gas-phase reaction Ti(MeCp)(NH2)3 → Ti(MeCp)(NH2)2 + NH2
functional: ωB97M-V//PBE0-D3(BJ)
remark: not checked against measurements; unsure, as CCSD(T) disagrees
bond strength as the dissociation enthalpy at T = 298 K: 298.3 kJ mol⁻¹
Gibbs free energy of reaction at 298 K and 1 bar: 249 kJ mol⁻¹
Gibbs free energy of reaction at 500 K and 1 bar: 216 kJ mol⁻¹
Gibbs free energy of reaction at 700 K and 1 bar: 184 kJ mol⁻¹

(Mg, F) co-doped rutile TiO2 with 1 Mg replacing Ti and 2 F replacing O in 16 formula units, energetically most favorable arrangement found, stress-free monoclinic cell (Cm), referred to ideal rutile axes with a ≤ b
functional: PBEsol
remark: not checked against measurements
cell parameter a: 4.608 Å
b lattice parameter: 4.608 Å
c-axis length: 2.945 Å
Vf.u.: 31.27 Å^3
greatest deviation of any interaxial angle from 90°: 0.6 degrees

gas-phase dissociation SiH3(CH2SiMe3)⁺ → SiH2(CH2SiMe3)⁺ (rearranged) + H
functional: ωB97M-V//ωB97X-D3(BJ)
remark: not checked against measurements
ΔE of dissociation at 0 K: 0.70 eV

the gas-phase dissociative ionization e⁻ + TMCTS → C3H13O4Si4 (SMILES C[SiH]1O[SiH]O[SiH](C)O[SiH](C)O1) + CH3⁺ + 2 e⁻, parent molecule: 2,4,6,8-tetramethylcyclotetrasiloxane
functional: ωB97M-V//ωB97X-D3(BJ)
remark: not checked against measurements
0 K thermochemical threshold energy: 13.87 eV

Nb4BaO6 (No. 123), cell and coordinates from the r²SCAN meta-GGA
functional: HSE06 + Boltzmann transport with a constant mean free path
remark: the same calculation in r2SCAN missed its lab check
ordinary Hall coefficient R0 at 295 K in a weak field parallel to a (negative for electron-like carriers): -2.56 ×10⁻¹⁰ m³/C
low-field ordinary Hall coefficient RH at 295 K for B ∥ c: -0.894 ×10⁻¹⁰ m³/C
orientationally averaged weak-field ordinary Hall coefficient at 295 K: -2.00 ×10⁻¹⁰ m³/C

fluorinated (010)-oriented beta-phase Ga2O3, fluorine areal density 11.6×10¹⁴ cm⁻², ligand transfer F* + CCl4 → Cl* + CFCl3, which hands Cl to a top Ga atom (originally bonded to 3 F and 2 O), 1.37 nm² supercell
functional: ωB97M-V//r2SCAN+rVV10
remark: not checked against measurements; includes a rearrangement after desorption; the ligand ends on another atom; the surface is metastable, as it has a lower form
desorption energy of the gaseous reaction product: -0.04 eV

a-InGaZnO (In:Ga:Zn = 1:3:6), Zn atom (bonded to 4 O; 2.89 Å from the defect) at an O vacancy holding two H (charge 0; as two H on metals; the missing O was bonded to 1 In, 1 Ga and 1 Zn; nearest metals Ga at 2.2 Å, Zn at 2.2 Å, In at 2.3 Å, Zn at 3.3 Å and Zn at 3.5 Å)
functional: HSE06 on r2SCAN geometries
remark: such values missed their lab check; a learned potential made the glass
⁶⁷Zn NMR quadrupolar coupling parameter C_Q: -14.7 MHz

OsLuB2 (No. 62), structure optimized with r2SCAN, axes chosen so that c > a > b
functional: PBEsol + Boltzmann transport with a constant relaxation time
remark: the same calculation in r2SCAN missed its lab check on Hall coefficients for a constant mean free path; a component's sign depends on the scattering that is assumed
ordinary Hall coefficient R0 at 295 K in a weak field parallel to a (negative for electron-like carriers): -15.3 ×10⁻¹⁰ m³/C
ordinary Hall coefficient for B ∥ b and ωcτ ≪ 1 at 295 K (RH < 0 for electrons): -2.15 ×10⁻¹⁰ m³/C
low-field ordinary Hall coefficient RH at 295 K for B ∥ c: -3.39 ×10⁻¹⁰ m³/C
orientationally averaged weak-field ordinary Hall coefficient at 295 K: -6.95 ×10⁻¹⁰ m³/C